Calculated properties

We ran HSE06 on intermetallic Ru5Pt3 in Amm2 and found that its ΔH_f is 0.1 eV per atom.
We ran HSE06 on Sr5Se4Te in I4/m and found that its ΔH_f is -2.2 eV per atom.
When intermetallic RhPt2Sn in P4/mmm is calculated with MACE-MPA-0 (machine-learned potential), the ΔH_f is -0.4 eV per atom.
We ran LDA on InSiTe3 in R-3 and found that its ΔH_f is -0.2 eV per atom.
When Sr2ZnNBi in P21/m is calculated with optB88-vdW (remark: doubtful: it includes the strain energy of another functional's geometry), the ΔH_f is -0.9 eV per atom.
We ran WC on intermetallic Rh3CuAl4 in P4/mmm and found that its ΔH_f is -0.9 eV per atom.
When ScKTe2 in P-421m is calculated with r2SCAN, the ΔH_f is -1.2 eV per atom.
We ran BLYP on the lithium lutetium niobium oxide LiLu2NbO6 in R3 and found that its ΔH_f is -3.3 eV per atom.
We ran MACE-MPA-0 (machine-learned potential) on intermetallic HfAuZn2 in F-43m and found that its ΔH_f is -0.3 eV per atom.
We ran TPSS on intermetallic CoNiAl2 in Cm (remark: doubtful: it includes the strain energy of another functional's geometry) and found that its ΔH_f is -0.5 eV per atom.
When intermetallic TiNi2Al in P63/mmc is calculated with OFR2, the ΔH_f is -0.6 eV per atom.
We ran LDA on intermetallic HfPd2Al in I4/mmm (remark: doubtful: it includes the strain energy of another functional's geometry) and found that its ΔH_f is -0.9 eV per atom.
When intermetallic Zr2TiGa in P4/mmm is calculated with HSE06 (remark: doubtful: it includes the strain energy of another functional's geometry), the ΔH_f is -0.3 eV per atom.
When the strontium yttrium oxide Sr3YO in Pm-3m is calculated with r2SCAN, the ΔH_f is -0.8 eV per atom.
We ran LDA on Sr2Ge4Sb3As in Cm (remark: doubtful: it includes the strain energy of another functional's geometry) and found that its ΔH_f is -0.3 eV per atom.
When intermetallic Ti2MoZn3 in P4/mmm is calculated with r2SCAN, the ΔH_f is -0.1 eV per atom.
When intermetallic Ni2AuIn in P4/mmm is calculated with r2SCAN, the ΔH_f is -0.1 eV per atom.
When the titanium molybdenum sulfide TiMoS4 in R3m is calculated with rVV10, the ΔH_f is -1.1 eV per atom.
When the calcium ruthenium gallium nitride Ca2RuGaN in P4/mmm is calculated with PBEsol, the ΔH_f is -0.5 eV per atom.
We ran r²SCAN+rVV10 on intermetallic Ti2Rh2CoNi3 in Fmmm and found that its ΔH_f is -0.5 eV per atom.
When MgZnSi2N4 in I-4 is calculated with vdW-DF (remark: doubtful: it includes the strain energy of another functional's geometry), the ΔH_f is -1.1 eV per atom.
When Hf4SSe7 in P3m1 is calculated with HSE06+D3(BJ) (remark: doubtful: it includes the strain energy of another functional's geometry), the ΔH_f is -1.6 eV per atom.
When In3GaN3Sb in Pmm2 is calculated with HSE06, the ΔH_f is 0.2 eV per atom.
When the scandium copper sulfide ScCuS2 in P-421m is calculated with r²SCAN+D3(BJ), the ΔH_f is -1.5 eV per atom.
When HfZrTiO6 in P3m1 is calculated with r²SCAN+rVV10 (remark: doubtful: it includes the strain energy of another functional's geometry), the ΔH_f is -3.4 eV per atom.
We ran SG4 on the barium antimonide BaSb in C2/m and found that its ΔH_f is -0.9 eV per atom.
When intermetallic TaRh2Zn in Pmmm is calculated with r²SCAN+SOC, the ΔH_f is -0.6 eV per atom.
When the silver lead tin chloride Ag2PbSnCl6 in R3 is calculated with LDA (remark: doubtful: it includes the strain energy of another functional's geometry), the ΔH_f is -0.9 eV per atom.
When BaAu5Zn in I-4m2 is calculated with PBEsol, the ΔH_f is -0.4 eV per atom.
When intermetallic ZrRuAg2 in P4/mmm is calculated with r²SCAN+SOC, the ΔH_f is -0.1 eV per atom.
When the mercury silver indium selenide Hg2AgInSe4 in I-42m is calculated with r2SCAN, the ΔH_f is -0.4 eV per atom.
When intermetallic Ga7Sn3 in C2/m is calculated with PBEsol, the ΔH_f is 0.0 eV per atom.